DFT results

| crystal | system | functional | remark | result |
|---|---|---|---|---|
| amorphous oxide of In and Zn in the atomic ratio 2:1 | In atom (bonded to 5 O at 2.04 to 2.23 Å), melt-quench model no. 1, without defects | r2SCAN | such values missed their lab check, which had only other elements; a learned potential made the glass; the sign means little, as η is near 1 | indium-115 quadrupolar coupling C_Q -253 MHz; asymmetry parameter η of the electric field gradient tensor 0.95 |
| amorphous In-Ga-Zn oxide (In:Ga:Zn = 4:2:3) | In atom (bonded to 5 O and 1 H; to 5 O without the defect; 1.95 Å from the defect) at interstitial H (charge -1; as H on metal; nearest metals Zn at 1.7 Å, In at 2.0 Å, Ga at 2.5 Å, Zn at 3.0 Å and In at 3.1 Å) | r2SCAN | such values missed their lab check, which had only other elements; a learned potential made the glass; usually not the lowest form at this charge; includes a lasting rearrangement of the glass | indium-115 quadrupolar coupling C_Q 280 MHz; asymmetry parameter η of the electric field gradient tensor 0.52 |
| amorphous oxide with a metal composition of In:Ga:Zn = 2:2:1 | In atom (bonded to 4 O; 3.78 Å from the defect) at interstitial H (charge -1; as H on metal; nearest metals In at 1.7 Å, In at 3.1 Å, In at 3.2 Å, Ga at 3.4 Å and Ga at 3.5 Å) | HSE06 on r²SCAN geometries | such values missed their lab check, which had only other elements; a learned potential made the glass; usually not the lowest form at this charge; includes a lasting rearrangement of the glass | indium-115 quadrupolar coupling C_Q 259 MHz |
| amorphous-phase In₂O₃ | In atom (bonded to 6 O at 2.11 to 2.33 Å), melt-quench model no. 2, without defects | r²SCAN with semicore states | such values missed their lab check, which had only other elements; a learned potential made the glass | indium-115 quadrupolar coupling C_Q -161 MHz |
| amorphous InGaZnO4 | In atom (bonded to 6 O; 3.00 Å from the defect) at interstitial H (charge -1; as H on metal; nearest metals Zn at 1.6 Å, In at 2.1 Å, Zn at 2.8 Å, In at 3.0 Å and Ga at 3.3 Å) | LAK on r²SCAN geometries | such values missed their lab check, which had only other elements; a learned potential made the glass; usually not the lowest form at this charge | indium-115 quadrupolar coupling C_Q -208 MHz |
| amorphous oxide of In and Zn in the atomic ratio 1:2 | In atom (bonded to 6 O at 2.07 to 2.46 Å), melt-quench model no. 2, without defects | r²SCAN with semicore states | such values missed their lab check, which had only other elements; a learned potential made the glass | indium-115 quadrupolar coupling C_Q -225 MHz |
| amorphous In-Zn oxide (In:Zn = 5:1) | In atom (bonded to 5 O at 2.05 to 2.23 Å) (the higher in coupling of 2 such), defect-free, quenched sample 2 | r²SCAN with semicore states | such values missed their lab check, which had only other elements; a learned potential made the glass | indium-115 quadrupolar coupling C_Q 240 MHz |
| amorphous oxide of In and Ga in the atomic ratio 2:1 | In atom (bonded to 5 O; to 6 O without the defect; 2.71 Å from the defect) at an O vacancy (charge 0; the missing O was bonded to 3 In and 1 Ga; nearest metals In at 1.7 Å, In at 2.0 Å, Ga at 2.2 Å, In at 2.7 Å and Ga at 3.3 Å) | LAK on r²SCAN geometries | such values missed their lab check, which had only other elements; a learned potential made the glass; includes a lasting rearrangement of the glass | indium-115 quadrupolar coupling C_Q 246 MHz |
| amorphous oxide of In and Ga in the atomic ratio 3:1 | In atom (bonded to 5 O; 3.61 Å from the defect) at interstitial H (charge -1; as a hydroxyl; nearest metals In at 2.6 Å, In at 2.7 Å, In at 2.8 Å, In at 2.9 Å and In at 3.1 Å) | r2SCAN | such values missed their lab check, which had only other elements; a learned potential made the glass; it may ionize in a larger cell; metals trap two of the electrons, and in HSE06 such forms are almost never as stable as charge +1; the sign means little, as η is near 1 | indium-115 quadrupolar coupling C_Q 239 MHz; asymmetry parameter η of the electric field gradient tensor 0.95 |
| amorphous In-Ga-Zn oxide (In:Ga:Zn = 2:1:3) | In atom (bonded to 5 O; 2.67 Å from the defect) at interstitial H (charge +1; as a hydroxyl; nearest metals Zn at 2.5 Å, In at 2.7 Å, In at 2.7 Å, In at 2.7 Å and Zn at 2.9 Å) | HSE06 on r²SCAN geometries | such values missed their lab check, which had only other elements; a learned potential made the glass; includes a lasting rearrangement of the glass | indium-115 quadrupolar coupling C_Q -311 MHz |
| amorphous In-Zn oxide (In:Zn = 1:1) | In atom (bonded to 6 O at 2.05 to 2.41 Å), defect-free, quenched sample 1 | HSE06 on r²SCAN geometries | such values missed their lab check, which had only other elements; a learned potential made the glass | indium-115 quadrupolar coupling C_Q 336 MHz |
| amorphous oxide with a metal composition of In:Ga:Zn = 3:1:2 | In atom (bonded to 6 O; to 5 O without the defect; 3.86 Å from the defect) at interstitial H (charge +1; as a hydroxyl; nearest metals Zn at 2.3 Å, Zn at 2.3 Å, Zn at 2.5 Å, In at 2.6 Å and In at 2.7 Å) | LAK on r²SCAN geometries | such values missed their lab check, which had only other elements; a learned potential made the glass; the sign means little, as η is near 1 | indium-115 quadrupolar coupling C_Q 122 MHz |